HSE06 hybrid DFT gives a Sr_Hf-V_O pair in m-HfO2 (O site in a shell of 3 Hf, mean radius 2.08 Å, charge states +1 and 0 with net moments of 1 μB and 0 μB respectively) (remark: one charge is never the lowest (negative U); the host itself traps this carrier about as well) a transition level above valence band (+1/0) of 0.49 eV and a transition level below conduction band (+1/0) of 5.23 eV.
PBEsol ΔSCF on r2SCAN geometries gives Ta on Hf's site next to a vacancy of Zr in HfZrO4 (Pc) (polar orthorhombic phase, Hf and Zr in alternate (001) planes, charge -3, atom: O with 1 Ta at 1.83 Å and 1 Hf at 2.09 Å, 1.8 Å from the defect) (remark: such values missed their lab check) a core-level O 1s binding-energy shift (relative to the same site in the perfect crystal) of -0.38 eV and a core-level O 1s binding-energy shift (relative to the mean over O's sites in the perfect crystal) of -0.61 eV.